diffusion of Cl along the Σ9 (114)[1-10] symmetric tilt grain boundary of fcc Rh; PBEsol (remark: the same calculation in r2SCAN missed its lab check; may depend on the cell's width); activation energy in the easiest direction minus the bulk's: -1.37 eV; activation energy in the easiest direction minus the bulk's, plus the segregation energy: -2.19 eV
Mn diffusion along the Σ27 (115)[1-10] symmetric tilt grain boundary in fcc Cu; RPBE (remark: the same calculation in r2SCAN missed its lab check; may depend on the cell's width); activation energy in the easiest direction minus the bulk's: -0.29 eV; activation energy in the easiest direction minus the bulk's, plus the segregation energy: -0.47 eV